DFT results

Ga vacancy near the interface of SiO<sub>2</sub> on the polar faces of GaN, d = 5.9 Å from interface 1 into GaN, (0001) Ga-face of GaN abutting SiO<sub>2</sub>, NN: 4 N; TASK (remark: one site in one model; the same calculation in HSE06 missed its lab check); transition level above valence band of GaN (0/-1): 0.59 eV
dangling bond on a Si atom bonded to three N, with O added, near the interface of Si<sub>3</sub>N<sub>4</sub> on the polar orientations of GaN, GaN(000-1)/a-Si<sub>3</sub>N<sub>4</sub>, N face, interface 2, distance 1.0 Å into a-Si<sub>3</sub>N<sub>4</sub>; HISS (remark: one site in one model; a metastable level in HSE06; a lower structure may be missing; the passivant also bonds to other atoms; the same calculation in HSE06 missed its lab check); transition level above valence band of GaN (0/-1): 1.07 eV
Al<sub>2</sub>SiO<sub>5</sub>/GaN(0001) interface with a nearby nitrogen vacancy, d = 6.1 Å from interface 2 into GaN, (000-1) N-face of GaN abutting Al<sub>2</sub>SiO<sub>5</sub>, NN: 4 Ga; DFT (r2SCAN) (remark: one site in one model; not converged with the cell's size; an unsure charge correction; the same calculation in HSE06 missed its lab check); transition level above valence band of GaN (+3/+1): 0.32 eV
N substituting for O near the interface of Al<sub>2</sub>O<sub>3</sub> on GaN(0001), 1.8 Å into amorphous Al<sub>2</sub>O<sub>3</sub> from interface 2 (N face, (000-1), of GaN), site bonded to 3 Al; hybrid DFT (HSE06) (remark: one site in one model; one charge is only metastable; the glass itself may hold the carrier; a lower electronic state wasn't relaxed; includes a wider rearrangement of the stack; this method missed its lab check); transition level above valence band of GaN (+3/+2): -0.39 eV; transition level below conduction band of GaN (+3/+2): 3.60 eV; transition level above valence band of amorphous Al2O3 (+3/+2): 0.87 eV; transition level below conduction band of amorphous Al2O3 (+3/+2): 4.57 eV
an O vacancy near the interface of HfO2 on GaN(0001), 1.5 Å into the amorphous HfO2 from interface 2, the N face, (000-1), of GaN against HfO2, at a site bonded to 3 Hf; HISS (remark: one site in one model; a nearby site is lower; a lower state of another sort isn't counted; the defect moves or rebonds away from this site; a lower structure may be missing; the same calculation in HSE06 missed its lab check); transition level above valence band of GaN (+2/+1): 0.58 eV